First-principles data

We ran transition-state theory on rev-vdW-DF2//r2SCAN+rVV10 on the reaction O-H* + Hf(NMe2)4 → O-Hf(NMe2)3* + HNMe2 (Hf(NMe2)4 = tetrakis(dimethylamido)hafnium) at a full inhibitor layer of ethanol (bound by EtOH + OH* → C2H5O* + H2O; 5.4 per nm²) on amorphous Al2O3 surface with an OH density of 7.2 nm⁻² (1.11 nm² cell, gas at 10 Pa) (remark: not checked against measurements; a surface atom is drawn up, over an unknown barrier; from a constrained structure, not a true saddle; one patch of a glass that a learned potential made; the slab has a lower form; the top may be a constrained point on the way into the layer; with estimated vibrations) and found that its log10 of the rate constant of the reaction from the adsorbed state in s⁻¹ (250 °C) is -4.4.
When a Xe atom (no bond to the surface) of reacted XeF2 (split into Xe (with no bond to the surface) and 2 × F (on Hf)) on OH-terminated amorphous HfO2 (6.7 OH nm⁻²) (coverage 0.84 per nm²) is calculated with r2SCAN ΔSCF on r2SCAN+rVV10 geometries (remark: its lab check passed, but had no case like this; one small patch, and a learned potential made the glass; other products may be lower), the core-level Xe 3d5/2 binding energy (from the vacuum level of the adsorbate-free surface, calibrated to one measured line) is 674.63 eV.